{"formula": "Mo(C6H6)2/CH3CH(CH3)OH process for Mo, Mo(C6H6)2(g) + 6 CH3CH(CH3)OH(g) → Mo(s) + 6 CH3C(CH3)O(g) + 6 C2H4(g)", "xc": "r2SCAN+rVV10//rev-vdW-DF2", "remark": "this method missed its lab check, putting depositions too far uphill", "ZPE-uncorrected reaction energy (electronic energies only) [eV]": 4.82, "reaction Gibbs energy at 200 °C with all gaseous species at partial pressures of 1 bar [eV]": -0.56, "reaction Gibbs energy at 300 °C with all gaseous species at partial pressures of 1 bar [eV]": -1.55, "reaction Gibbs energy at 400 °C with all gaseous species at partial pressures of 1 bar [eV]": -2.52}